Computed values

A sheet of WMo2S6 (+3% biaxial strain in its plane) was studied in HSE06 hybrid DFT, where its mean distance to the nearest neighbour equals 2.412 Å, its height between the outermost atoms equals 3.040 Å, its shortest distance from Mo to its first shell of neighbours equals 2.416 Å and its longest distance from Mo to its first shell of neighbours equals 2.416 Å.
Within DFT (PBEsol), Fe₃Ir₂Ni₅ (space group P3m1) (lattice parameters set to Fe₃Co₂Ni₅ values) is found to have a mean distance to the nearest neighbour of 2.418 Å and a mean distance from the Ir site to its 12 nearest neighbours of 2.502 Å.
Tl2PdF3Br (space group Amm2) (+6.75% shear strain between [001] and [100]) was studied in HSE06 hybrid DFT, where its mean distance to the nearest neighbour equals 2.278 Å, its shortest distance from Pd to its first shell of neighbours equals 1.968 Å and its longest distance from Pd to its first shell of neighbours equals 2.016 Å.
Within r2SCAN meta-GGA, In₂Mg₅Pd (space group I4/mmm) (+1% (001) biaxial strain, out-of-plane dimension fixed) is found to have a mean distance to the nearest neighbour of 3.046 Å, a shortest distance from Mg to its first shell of neighbours of 3.046 Å and a longest distance from Mg to its first shell of neighbours of 3.134 Å.
rock-salt CdS (space group Fm-3m) (+3.6% biaxial strain in the (111) plane, other dimensions held) was studied in HSE06 hybrid DFT, where its mean distance to the nearest neighbour equals 2.795 Å, its shortest distance from S to its first shell of neighbours equals 2.795 Å and its longest distance from S to its first shell of neighbours equals 2.795 Å.
La3Si2 (space group P4/mbm) (on the lattice of Pu3Si2) was studied in DFT (PBEsol), where its mean distance to the nearest neighbour equals 2.697 Å and its mean distance from the La site to its first shell of neighbours equals 2.964 Å.
TlSe-type GaInSe₂ (uniaxial ε_[110] = +2.4%, ε_⊥ = 0) was studied in r2SCAN meta-GGA, where its mean distance to the nearest neighbour equals 2.617 Å, its shortest distance from In to its first shell of neighbours equals 3.164 Å and its longest distance from In to its first shell of neighbours equals 3.492 Å.
Within r2SCAN meta-GGA, HfN₈Ti₆Zr (space group Fmmm) ([100], [010] shear strain component = +3%) is found to have a mean distance to the nearest neighbour of 2.126 Å, a shortest distance from Zr to its first shell of neighbours of 2.189 Å and a longest distance from Zr to its first shell of neighbours of 2.218 Å.
Within HSE06+D3, AlGaS₃ (space group Cmc2₁) (-2.25% (010) biaxial strain, out-of-plane dimension fixed) is found to have a mean distance to the nearest neighbour of 2.251 Å, a shortest distance from Al to its first shell of neighbours of 2.328 Å and a longest distance from Al to its first shell of neighbours of 2.458 Å.
STe₅Y₄ (space group C2/m) (lattice parameters set to Sc₄STe₅ values) was studied in DFT (PBEsol), where its mean distance to the nearest neighbour equals 2.812 Å and its mean distance from the Y site to its 6 nearest neighbours equals 2.872 Å.
Within DFT (PBEsol), SnGe4Si7 (space group Cm) (-3% biaxial strain in the (010) plane, other dimensions held) is found to have a mean distance to the nearest neighbour of 2.346 Å, a shortest distance from Si to its first shell of neighbours of 2.288 Å and a longest distance from Si to its first shell of neighbours of 2.496 Å.
Within r2SCAN+D3(BJ), Al3BN2Sb2 (space group Pm) (on the lattice of Ga3BN2Sb2) is found to have a mean distance to the nearest neighbour of 1.991 Å and a mean distance from the Al site to its first shell of neighbours of 1.951 Å.